## CuMnVI₆ (space group P1̄, No. 2)
r2SCAN+U+rVV10 results
remark: the magnetic order is undecided
maximum atomic magnetic moment μ_max: 4.55 μB
saturation magnetisation μ_0M_s: 0.11 T
energy advantage of parallel spin alignment over the best alternative arrangement: -11.5 meV per magnetic atom

## RbN (space group P2₁/m, No. 11)
DFT-r2SCAN results
ρ_calc: 2.15 g/cm3
E_hull (compound itself excluded from the hull): 8 meV per atom
cohesion energy: 2.90 eV per atom
density of states at the Fermi level: 0.62 per eV per atom

## ZrRu₂O₇ (space group Pnna, No. 52)
r2SCAN+rVV10 results
maximum atomic magnetic moment μ_max: 1.08 μB
saturation magnetisation μ_0M_s: 0.00 T

## Re₉Os₉B₂ (space group Pmm2, No. 25)
DFT-r2SCAN results
calculated energy gap: 0.00 eV